{"compound": "BaCaAu2Ga2", "space_group": "P-3m1", "method": "r2SCAN meta-GGA", "electrons per atom (filled shells, Ba 5p)": 6.0, "band centre from the Fermi level (filled shells, Ba 5p) [eV]": -13.87, "electrons per atom (filled shells, Au 5d)": 9.7, "band centre from the Fermi level (filled shells, Au 5d) [eV]": -4.71, "electrons per atom (filled shells, Ga 4s)": 1.6, "band centre from the Fermi level (filled shells, Ga 4s) [eV]": -6.06}
{"compound": "Y3Sc2Zn3", "space_group": "Immm", "method": "r2SCAN meta-GGA", "energy of formation [eV/atom]": -0.28}
{"compound": "Fe2NiPt4Cu", "space_group": "P4mm", "method": "r2SCAN meta-GGA", "shear modulus [GPa]": 85.3, "Young's modulus [GPa]": 227, "Poisson ratio": 0.33, "density [g/cm³]": 15.5, "hydrostatic bulk modulus [GPa]": 220, "universal anisotropy index": 0.65}
{"compound": "TlAg2PO4", "space_group": "I222", "method": "r2SCAN meta-GGA", "r2SCAN gap without the coupling [eV]": 1.82}
{"compound": "In2Ge2O7", "space_group": "Fd-3m", "method": "HSE06 hybrid DFT", "calculated band gap [eV]": 3.09, "lab value": "In2Ge2O7 (C2/m): band gap 4.43 eV"}
{"compound": "P2TeS8", "space_group": "C2/m", "method": "r2SCAN+SOC", "valence spin splitting [meV]": 0.00, "valence spin splitting coefficient α [eV Å]": 0.00, "conduction spin splitting [meV]": 0.00, "conduction spin splitting coefficient α [eV Å]": 0.00}
{"compound": "Pa2MoO6", "space_group": "I4/mmm", "method": "r2SCAN meta-GGA", "hole mass (in the ab plane) [m_e]": 3.0}
{"compound": "Ca4ZrTa3N8", "space_group": "R-3m", "method": "r2SCAN meta-GGA", "bulk modulus [GPa]": 204}
{"compound": "Ca3MnTa3N8", "space_group": "R-3m", "method": "r2SCAN meta-GGA", "largest spin moment within a sphere [μB]": 2.70}
{"compound": "ScRuRhGa", "space_group": "Pmmm", "method": "r2SCAN meta-GGA", "plasma frequency [eV]": 5.02, "rms Fermi velocity [×10⁵ m/s]": 6.00, "resistivity times mean free path [×10⁻¹⁶ Ω m²]": 12.0, "lowest plasma frequency [eV]": 4.92, "highest plasma frequency [eV]": 5.13, "resistivity times mean free path along best axis [×10⁻¹⁶ Ω m²]": 11.2}
{"compound": "Ba2LuPaO6", "space_group": "Fm-3m", "method": "r2SCAN+SOC", "r2SCAN gap with the coupling [eV]": 3.29}
{"compound": "Ca2GeI6", "space_group": "P-31m", "method": "r2SCAN+rVV10", "mean Bader basin volume (Ca) [Å³]": 14.4, "mean Bader basin volume (Ge) [Å³]": 19.5, "mean Bader basin volume (I) [Å³]": 49.7}
{"compound": "YNiRh4Ga2", "space_group": "P4/mmm", "method": "r2SCAN meta-GGA", "electrons per atom (filled shells, Ga 4s)": 1.1, "band centre from the Fermi level (filled shells, Ga 4s) [eV]": -7.05, "electrons per atom (filled shells, Ga 4p)": 2.1, "band centre from the Fermi level (filled shells, Ga 4p) [eV]": -3.50}
{"compound": "Fe(SeO3)F", "space_group": "P2_1/c", "method": "r2SCAN+U", "electrons per atom (filled shells, Fe 3d)": 5.6, "band centre from the valence band top (filled shells, Fe 3d) [eV]": -5.68, "electrons per atom (filled shells, Se 4p)": 2.0, "band centre from the valence band top (filled shells, Se 4p) [eV]": -4.62, "electrons per atom (filled shells, O 2p)": 5.0, "band centre from the valence band top (filled shells, O 2p) [eV]": -2.65}
{"compound": "Na3Tl3AgCl8", "space_group": "C2/m", "method": "r2SCAN+rVV10", "Curie Weiss temperature [K]": -24}
{"compound": "Rh2NbIn", "space_group": "Fm-3m", "method": "r2SCAN meta-GGA", "states at the Fermi level [per eV per atom]": 0.92}